Computed values

crystal & space group & case & theory & remark & result \\
\hline
α-Mg2V2O7 & P21/c & Pm on Mg's site, site 4e at 0.31 0.11 0.18 & r2SCAN with HSE06 band edges & further charges may be stable & 300 K emission peak width (FWHM) for capture of a VBM hole by the 0 charge state 0.46 eV \\
orthorhombic GeAsSe & Pnna, no. 52 & substitutional iodine impurity at the selenium site & r2SCAN+rVV10 with HSE06 band edges & further charges may be stable & 300 K emission peak width (FWHM) for capture of a VBM hole by the -1 charge state 0.29 eV \\
tetragonal Ag$_{2}$MgSnSe$_{4}$ & I$\bar{4}$, no. 82 & selenium vacancy defect & r2SCAN+rVV10 with HSE06 band edges & further charges may be stable & spectral width of the emission at T = 300 K (e⁻ capture, initial q = +1) 0.35 eV \\
InNbO4 & C2/m & Ti on Nb's site & r2SCAN with HSE06 band edges & further charges may be stable & spectral width of the emission at T = 300 K (e⁻ capture, initial q = 0) 0.72 eV \\
monoclinic Ba$_{3}$NF$_{3}$ & P2$_{1}$/m, no. 11 & substitutional carbon impurity at the nitrogen site & r2SCAN with HSE06 band edges & - & 300 K emission peak width (FWHM) for capture of a VBM hole by the -1 charge state 0.46 eV \\
tetragonal Rb$_{2}$CdCl$_{4}$ & I4/mmm, no. 139 & substitutional lithium impurity at the cadmium site & r2SCAN+rVV10 with HSE06 band edges & further charges may be stable & spectral width of the emission at T = 300 K (e⁻ capture, initial q = 0) 0.75 eV \\
triclinic Ba$_{3}$Nb$_{2}$O$_{2}$(PO$_{4}$)$_{4}$ & P$\bar{1}$, no. 2 & substitutional nitrogen impurity at the oxygen site, atomic position 2i: 0.05, 0.19, 0.22 & r2SCAN with HSE06 band edges & - & spectral width of the emission at T = 300 K (e⁻ capture, initial q = 0) 0.81 eV \\
trigonal AlSnSbO$_{6}$ & P$\bar{3}$1c, no. 163 & tin on the antimony site & r2SCAN with HSE06 band edges & further charges may be stable & spectral width of the emission at T = 300 K (e⁻ capture, initial q = 0) 0.66 eV \\
orthorhombic GaVO$_{4}$ & Cmcm, no. 63 & gallium self-interstitial & r2SCAN with HSE06 band edges & - & 300 K emission peak width (FWHM) for capture of a VBM hole by the +1 charge state 0.58 eV \\
Ca2SiSe4 & Pnma & Co on Ca's site, site 4a at 0 0 0 & r2SCAN+rVV10 with HSE06 band edges & - & 300 K emission peak width (FWHM) for capture of a VBM hole by the -1 charge state 0.27 eV \\
columbite-type MgV2O6 & Pbcn & interstitial V & r2SCAN with HSE06 band edges & further charges may be stable & 300 K emission peak width (FWHM) for capture of a VBM hole by the +4 charge state 0.60 eV \\
orthorhombic YAlO$_{3}$ & - & oxygen vacancy defect, 4c lattice site at (0.48, 0.25, 0.58) in reduced coordinates & HSE06 & further charges may be stable & spectral width of the emission at T = 300 K (e⁻ capture, initial q = +2) 0.73 eV \\